Simulation summary

formula; symmetry; theory; remark; result
Cr₂YAs₃; P6₃/mmc; r²SCAN+rVV10; -; "largest atomic moment 2.92 μB; magnetisation 0.00 T; size of the spin polarisation at Fermi level 0.00 %; lead of parallel spins over the best other order -131 meV per magnetic atom"
Y2CrC2; Pnma; r2SCAN meta-GGA; the magnetic order is undecided; "largest atomic moment 0.80 μB; magnetisation 0.00 T; size of the spin polarisation at Fermi level 0.00 %; lead of parallel spins over the best other order -2 meV per magnetic atom"
MnPr₂TlTe₅; P1̄; r2SCAN meta-GGA; 4f moments left out; "largest atomic moment 4.33 μB; magnetisation 0.00 T; size of the spin polarisation at Fermi level 0.00 %; lead of parallel spins over the best other order -59 meV per magnetic atom"
CrNbC₂; R3̄m; r2SCAN meta-GGA; -; "largest atomic moment 2.02 μB; magnetisation 0.00 T; size of the spin polarisation at Fermi level 0.00 %; lead of parallel spins over the best other order -15 meV per magnetic atom"
AgCu₅Co₄La₂; Pmmm; r2SCAN meta-GGA; -; "largest atomic moment 1.65 μB; magnetisation 0.00 T; size of the spin polarisation at Fermi level 0.00 %; lead of parallel spins over the best other order -43.5 meV per magnetic atom"
GdIBr; R3m; r²SCAN+rVV10; the magnetic order is undecided; "largest atomic moment 7.35 μB; magnetisation 0.94 T; lead of parallel spins over the best other order 1 meV per magnetic atom"
WNiSiO₆; P2; r²SCAN+U; -; "largest atomic moment 1.71 μB; magnetisation 0.00 T; lead of parallel spins over the best other order -6.4 meV per magnetic atom"
FeSiAsTe; P1; r2SCAN meta-GGA; -; "largest atomic moment 2.86 μB; magnetisation 0.00 T; size of the spin polarisation at Fermi level 0.00 %; lead of parallel spins over the best other order -37 meV per magnetic atom"
W₂Nb₂Cr₅O₁₈; P4̄2₁m; r²SCAN+U; the magnetic order is undecided; "largest atomic moment 2.49 μB; magnetisation 0.40 T; lead of parallel spins over the best other order -5 meV per magnetic atom"
CoPt4Al3; I4/mmm; r2SCAN meta-GGA; -; "largest atomic moment 1.87 μB; magnetisation 0.00 T; size of the spin polarisation at Fermi level 0.00 %; lead of parallel spins over the best other order -123 meV per magnetic atom"
Ru₂NdO₅; Pnma; r2SCAN meta-GGA; 4f moments left out; "largest atomic moment 0.83 μB; magnetisation 0.00 T; size of the spin polarisation at Fermi level 0.00 %; lead of parallel spins over the best other order -11 meV per magnetic atom"
Mn₃Nb₄Ge; I4/mmm; r2SCAN meta-GGA; -; "largest atomic moment 3.53 μB; magnetisation 0.00 T; size of the spin polarisation at Fermi level 0.00 %"